DFT results

single Mo adatom on the Ru(0001) surface whose outermost layer is one-quarter Zr
functional: DFT-PBEsol
remark: the same calculation in r2SCAN+rVV10 missed its lab check on metal adatoms; the added element's arrangement is assumed
adsorption energy referenced to the isolated gas-phase atom (negative if bound): -6.611 eV

a single Ru adatom on Ir(111) under 3% of biaxial tension
functional: r²SCAN+rVV10
remark: this method missed its lab check on metal adatoms; the program warned about an electronic state; functionals disagree on its spin
adsorption energy referenced to the isolated gas-phase atom (negative if bound): -5.385 eV

single Ru adatom on the Cu(100) surface whose outermost layer is one-quarter Zn
functional: r²SCAN+rVV10
remark: this method missed its lab check on metal adatoms; the added element's arrangement is assumed
adsorption energy referenced to the isolated gas-phase atom (negative if bound): -3.900 eV

single Cu adatom on the Ta(110) surface whose outermost layer is one-quarter W
functional: RPBE
remark: the same calculation in r2SCAN+rVV10 missed its lab check on metal adatoms; the added element's arrangement is assumed
adsorption energy referenced to the isolated gas-phase atom (negative if bound): -3.267 eV

single Cu adatom on the W(110) surface whose outermost layer is one-quarter Mo
functional: DFT-PBEsol
remark: the same calculation in r2SCAN+rVV10 missed its lab check on metal adatoms; the added element's arrangement is assumed
adsorption energy referenced to the isolated gas-phase atom (negative if bound): -3.876 eV

isolated Rh adatom on Rh(111) with 0.25 ML Cl
functional: r²SCAN+rVV10
remark: this method missed its lab check on metal adatoms; the slab's magnetism may be an artefact; the added element's arrangement is assumed
adsorption energy referenced to the isolated gas-phase atom (negative if bound): -4.370 eV

a single Cu adatom on Mo(110) with Ti in a quarter of its top layer
functional: r²SCAN+rVV10
remark: this method missed its lab check on metal adatoms; the added element's arrangement is assumed
adsorption energy referenced to the isolated gas-phase atom (negative if bound): -3.828 eV

copper adatom on aluminum (100)
functional: r²SCAN+rVV10
remark: this method missed its lab check on metal adatoms
adsorption energy referenced to the isolated gas-phase atom (negative if bound): -3.930 eV